DFT-PBEsol gives Ca$_8$Ni$_3$Pt (space group No. 6) (-0.8% uniaxial strain along [001]) a calculated E$_g$ of 0.00 eV.

SevenNet-l3i5 (machine-learned potential) gives Fe$_3$CoPd$_4$ (space group No. 123) a shear modulus (VRH average) of 77.12 GPa, a Young's modulus E in the Hill approximation of 204.1 GPa, a stiffness matrix element C11 of 315.5 GPa, a stiffness matrix element C12 of 78.56 GPa, a stiffness matrix element C13 of 158.9 GPa and a stiffness matrix element C33 of 335.6 GPa.

DFT-HSE06 predicts that TiOsFeAl (space group No. 216) (+1.2% biaxial strain in the (001) plane) has a calculated E$_g$ of 0.00 eV.

PBEsol+U gives beta-Mn2V2O7 (space group C2/m) (remark: without LO-TO splitting) a highest-frequency Γ mode without LO–TO splitting of 820 cm⁻¹.

DFT-HSE06 gives Ca$_4$AgAuO$_6$ (space group No. 63) (at 20 GPa) a calculated E$_g$ of 2.47 eV.

DFT-HSE06 gives RbYbBr$_3$ (space group No. 221) (remark: 4f levels left out) a calculated E$_g$ of 5.27 eV.

DFT-r2SCAN predicts that Cs1 H2 O8 P2 Sc1 (space group P21/c) (under uniaxial strain of +4.5% in the [100] direction, other dimensions fixed) (remark: doubtful: two programs disagree under PBEsol) has an electron effective mass of 4.64 m₀.

DFT-r2SCAN predicts that Rb3SbBr6 (space group Fm-3m) has a V/N of 43.0 Å³ per atom.